Calculations on CuPt-ordered InAs₀.₅Sb₀.₅(112̄0) (t_film = 8.8 Å) with PET-MAD-S 1.6 (machine-learned potential) yield an E_surf of 0.48 J m⁻². Calculations on Ti₂CSi(100) (space group No. 11) (t_film = 14.0 Å) with AM05 (remark: doubtful: it includes the strain energy of another functional's geometry) yield an E_surf of 1.62 J m⁻². With PET-MAD-S 1.6 (machine-learned potential), we obtain for lutetium tantalate(001) (space group No. 13) (t_film = 5.2 Å) an E_surf of 1.51 J m⁻². Calculations on C11b molybdenum disilicide(110) (t_film = 13.5 Å) with r2SCAN yield an E_surf of 2.29 J m⁻².